{"compound": "CP2Te3Y6", "space_group": "C2/m", "method": "r2SCAN", "plasma frequency [eV]": 3.23, "rms Fermi velocity [×10⁵ m/s]": 5.47, "resistivity times mean free path [×10⁻¹⁶ Ω m²]": 26.7, "lowest plasma frequency [eV]": 2.09, "highest plasma frequency [eV]": 3.71, "resistivity times mean free path along best axis [×10⁻¹⁶ Ω m²]": 20.7}
{"compound": "Br6NbTl2", "space_group": "P21/c", "method": "r²SCAN+rVV10", "site moments (Nb) [μB]": 0.68}
{"compound": "Rb2KIrH6", "space_group": "Fm-3m", "method": "r2SCAN", "electron density of states mass [m_e]": 1.3, "effective density of conduction states at 300 K [per cm³]": 3.9e+19, "distance to the next conduction band [eV]": 1.22, "distance to the next valence band [eV]": 0.00}
{"compound": "CuZnRuO4", "space_group": "Imma", "method": "r2SCAN", "elastic constant (C44) [GPa]": 55.8, "elastic constant (C55) [GPa]": 52.3, "elastic constant (C66) [GPa]": 31.7}
{"compound": "AgHoPb", "space_group": "P63mc", "method": "r2SCAN", "mean interband ε2 from 800 to 2500 nm": 16}
{"compound": "Fe3Nb2Ru", "space_group": "R-3m", "method": "r2SCAN", "electrons per atom (filled shells, Nb 4d)": 4.3, "band centre from the Fermi level (filled shells, Nb 4d) [eV]": -2.36, "electrons per atom (filled shells, Fe 3d)": 6.7, "band centre from the Fermi level (filled shells, Fe 3d) [eV]": -2.93, "electrons per atom (filled shells, Ru 4d)": 7.3, "band centre from the Fermi level (filled shells, Ru 4d) [eV]": -3.20}
{"compound": "Dy5Tl3", "space_group": "I4/mcm", "method": "r2SCAN", "remark": "4f levels left out", "calculated band gap [eV]": 0.0}
{"compound": "double perovskite IrLa2O6Zn", "method": "r2SCAN", "electrons per atom (filled shells, La 5d)": 1.1, "band centre from the valence band top (filled shells, La 5d) [eV]": -4.24, "electrons per atom (filled shells, La 4f)": 0.2, "band centre from the valence band top (filled shells, La 4f) [eV]": -3.10, "electrons per atom (filled shells, Zn 3d)": 9.9, "band centre from the valence band top (filled shells, Zn 3d) [eV]": -5.88}
{"compound": "Ac2F8Ra", "space_group": "C2/m", "method": "r2SCAN", "mean Bader basin volume (Ra) [Å³]": 27.8, "mean Bader basin volume (Ac) [Å³]": 20.9, "mean Bader basin volume (F) [Å³]": 15.6}
{"compound": "AuGe2", "space_group": "Pnnm", "method": "r2SCAN", "electrons per atom (filled shells, Au 5d)": 9.4, "band centre from the Fermi level (filled shells, Au 5d) [eV]": -5.63, "electrons per atom (filled shells, Ge 4s)": 1.6, "band centre from the Fermi level (filled shells, Ge 4s) [eV]": -8.34, "electrons per atom (filled shells, Ge 4p)": 2.6, "band centre from the Fermi level (filled shells, Ge 4p) [eV]": -3.31}
{"compound": "ZrGaH", "space_group": "Pnma", "method": "r2SCAN", "permittivity at 633 nm (ε1)": 3.3, "permittivity at 633 nm (ε2)": 20}
{"compound": "Ni2Pd5", "space_group": "C2/c", "method": "r2SCAN", "formation energy [eV per atom]": 0.0}
{"compound": "AgHfIn2", "space_group": "P4/mmm", "method": "r2SCAN", "bulk modulus [GPa]": 100}
{"compound": "ScInGa2", "space_group": "P4/mmm", "method": "r2SCAN", "mean Bader charge (Sc) [e]": 1.40, "mean Bader charge (In) [e]": -0.28, "mean Bader charge (Ga) [e]": -0.56}
{"compound": "CoSc2Sn2", "space_group": "I41/amd", "method": "r2SCAN", "elastic constant (C11) [GPa]": 173, "elastic constant (C12) [GPa]": 55.1, "elastic constant (C13) [GPa]": 52.0, "elastic constant (C33) [GPa]": 140, "elastic constant (C44) [GPa]": 44.2, "elastic constant (C66) [GPa]": 65.2}
{"compound": "Sc3MgAg2", "space_group": "P4/mmm", "method": "r2SCAN", "colour CIELAB (L*)": 75, "colour CIELAB (a*)": 0.00, "colour CIELAB (b*)": 6, "colour CIELAB (C*)": 6}